DFT results

- WMoO6 in P4mm, -1% biaxial strain in the (001) plane: r2SCAN unit-cell parameter a 5.243 Å, D_calc 5.590 g/cm^3, largest Mo–ligand distance in the first coordination shell 1.880 Å
- Ni3Zn3Sn2 in Pmm2, no. 25, +2% uniaxial strain along [001]: PBE unit-cell parameter a 4.284 Å, unit cell dimension b 5.687 Å, c lattice constant 4.997 Å, D_calc 8.314 g/cm^3, avg. NN distance rNN 2.562 Å, shortest Ni–neighbor distance in the first coordination shell 2.488 Å
- Ge13Si in R3m: r2SCAN unit-cell parameter a 4.000 Å, c lattice constant 68.53 Å, D_calc 5.101 g/cm^3, avg. NN distance rNN 2.443 Å, shortest Si–neighbor distance in the first coordination shell 2.402 Å, largest Si–ligand distance in the first coordination shell 2.434 Å
- Ba3SrNb2O9 in P-3m1, no. 164, +3% biaxial strain in the (0001) plane: PBE unit-cell parameter a 6.188 Å, c lattice constant 7.494 Å, D_calc 5.543 g/cm^3, avg. NN distance rNN 2.204 Å, shortest Sr–neighbor distance in the first coordination shell 2.436 Å, largest Sr–ligand distance in the first coordination shell 2.436 Å
- WMoS2Te2 in P3m1, -0.75% biaxial strain in the (0001) plane: PBE+D3(BJ) unit-cell parameter a 3.295 Å, c lattice constant 12.99 Å, D_calc 8.142 g/cm^3, avg. NN distance rNN 2.514 Å, shortest Mo–neighbor distance in the first coordination shell 2.414 Å, largest Mo–ligand distance in the first coordination shell 2.704 Å
- ordered Sc0.5Al0.5N in R-3m, no. 166, at 12 GPa: PBEsol unit-cell parameter a 2.983 Å, c lattice constant 14.45 Å, D_calc 4.471 g/cm^3, avg. NN distance rNN 2.076 Å, mean distance d_avg of the 6 nearest atoms from the Al site 2.049 Å
- HfCoNi2Si4 in Pm: PBE unit-cell parameter a 5.016 Å, unit cell dimension b 3.447 Å, c lattice constant 6.603 Å, D_calc 7.043 g/cm^3, avg. NN distance rNN 2.352 Å, β (conventional cell) 105.3 °
- WO3 in Cmcm, -2% uniaxial strain along [100]: PBE unit-cell parameter a 5.408 Å, unit cell dimension b 5.604 Å, c lattice constant 7.515 Å, D_calc 6.761 g/cm^3, largest O–ligand distance in the first coordination shell 1.907 Å, average strain perpendicular to the loading direction 0.601 %; vs experimental value: unstrained WO3 (P21/c): density 7.16 g/cm³ (crystalline, approximate)
- ordered Ga0.5Al0.5P in P3m1, no. 156: LDA unit-cell parameter a 3.816 Å, c lattice constant 12.57 Å, D_calc 3.322 g/cm^3, avg. NN distance rNN 2.341 Å
- ordered ZnS0.5Se0.5 in P3m1, no. 156, +1% biaxial strain in the (0001) plane: PBE unit-cell parameter a 3.985 Å, c lattice constant 19.27 Å, D_calc 4.546 g/cm^3, avg. NN distance rNN 2.400 Å, shortest Zn–neighbor distance in the first coordination shell 2.355 Å, largest Zn–ligand distance in the first coordination shell 2.485 Å
- InB2N3 in Cmc21, no. 36, -1.5% biaxial strain in the (100) plane: PBEsol unit-cell parameter a 2.796 Å, unit cell dimension b 15.92 Å, c lattice constant 4.357 Å, D_calc 6.113 g/cm^3, avg. NN distance rNN 1.649 Å, shortest In–neighbor distance in the first coordination shell 2.090 Å
- MgCoO2 in Pmn21: PBEsol unit-cell parameter a 3.231 Å, unit cell dimension b 5.606 Å, c lattice constant 5.109 Å, D_calc 4.136 g/cm^3, avg. NN distance rNN 1.951 Å, shortest O–neighbor distance in the first coordination shell 1.946 Å
- Ba2BiTaO6 in Pmm2, no. 25: PBE unit-cell parameter a 4.079 Å, unit cell dimension b 8.046 Å, c lattice constant 5.571 Å, D_calc 6.907 g/cm^3, avg. NN distance rNN 2.137 Å, shortest Bi–neighbor distance in the first coordination shell 2.200 Å
- ReMoS2Te2 in P3m1, no. 156, +1.6% biaxial strain in the (0001) plane: PBE+D3(BJ) unit-cell parameter a 3.328 Å, c lattice constant 12.70 Å, D_calc 8.200 g/cm^3, avg. NN distance rNN 2.509 Å, shortest S–neighbor distance in the first coordination shell 2.370 Å, largest S–ligand distance in the first coordination shell 2.421 Å
- HgTe in F-43m: PBE unit-cell parameter a 6.644 Å, D_calc 7.432 g/cm^3, avg. NN distance rNN 2.877 Å, shortest Hg–neighbor distance in the first coordination shell 2.877 Å, largest Hg–ligand distance in the first coordination shell 2.877 Å; vs experimental value: a = 6.461 Å (zinc-blende), density 8.08 g/cm³ (zincblende)
- Li2TaNbO6 in R3, +2.4% biaxial strain in the (0001) plane: PBE unit-cell parameter a 5.313 Å, c lattice constant 13.79 Å, D_calc 5.672 g/cm^3, avg. NN distance rNN 1.962 Å, shortest Ta–neighbor distance in the first coordination shell 1.917 Å, largest Ta–ligand distance in the first coordination shell 2.122 Å
- KBiHf2O6 in Amm2, no. 38, +1.6% biaxial strain in the (001) plane: PBE unit-cell parameter a 8.436 Å, unit cell dimension b 5.905 Å, c lattice constant 5.891 Å, D_calc 7.934 g/cm^3, avg. NN distance rNN 2.158 Å, shortest Bi–neighbor distance in the first coordination shell 2.168 Å
- Sc2InAl3N6 in Amm2, -1% biaxial strain in the (001) plane: PBE unit-cell parameter a 4.348 Å, unit cell dimension b 4.352 Å, c lattice constant 13.04 Å, D_calc 4.978 g/cm^3, avg. NN distance rNN 2.069 Å, perpendicular strain ε⊥ along the (001) normal 0.913 %
- KBiSn2O6 in P4/mmm, no. 123: PBEsol unit-cell parameter a 4.054 Å, c lattice constant 8.109 Å, D_calc 7.245 g/cm^3, avg. NN distance rNN 2.181 Å
- Na2HCl in R-3m, no. 166, +2% biaxial strain in the (0001) plane: PBEsol unit-cell parameter a 3.796 Å, c lattice constant 18.08 Å, D_calc 1.820 g/cm^3, avg. NN distance rNN 2.616 Å, shortest H–neighbor distance in the first coordination shell 2.570 Å, largest H–ligand distance in the first coordination shell 2.570 Å
- ordered SnS1.5Se0.5 in Cm, no. 8, +1.2% biaxial strain in the (100) plane: PBE+D3(BJ) unit-cell parameter a 24.17 Å, unit cell dimension b 3.756 Å, c lattice constant 6.497 Å, D_calc 4.822 g/cm^3, avg. NN distance rNN 2.618 Å, shortest Sn–neighbor distance in the first coordination shell 2.588 Å
- CuGaSe2 in P4/mmm, no. 123, +3% uniaxial strain along [001]: PBEsol unit-cell parameter a 3.683 Å, c lattice constant 5.320 Å, D_calc 6.700 g/cm^3, avg. NN distance rNN 2.605 Å, shortest Cu–neighbor distance in the first coordination shell 2.605 Å, largest Cu–ligand distance in the first coordination shell 2.660 Å; vs experimental value: unstrained CuGaSe2 (chalcopyrite, I-42d): density 5.57 g/cm³ (X-ray density, X-ray diffraction)
- ordered W0.5Mo0.5Se2 in Pmma, no. 51: PBE+D3(BJ) unit-cell parameter a 12.76 Å, unit cell dimension b 3.280 Å, c lattice constant 5.683 Å, D_calc 8.321 g/cm^3, avg. NN distance rNN 2.531 Å, shortest W–neighbor distance in the first coordination shell 2.530 Å
- PtPd2NiSi4 in Pm, -1% biaxial strain in the (001) plane: LDA unit-cell parameter a 5.369 Å, unit cell dimension b 3.428 Å, c lattice constant 5.903 Å, D_calc 8.850 g/cm^3, avg. NN distance rNN 2.352 Å, shortest Pd–neighbor distance in the first coordination shell 2.380 Å